Simulation summary

At the HSE06//r²SCAN+rVV10 level, the TiO$_2$-terminated (001) surface of tetragonal SrTiO$_3$, bare before adsorbing 0.8 HCl per nm² (1.21 nm^2 surface supercell) shows a vacuum potential energy step change from the unmodified surface, relative to the deep-slab potential of 0.62 eV.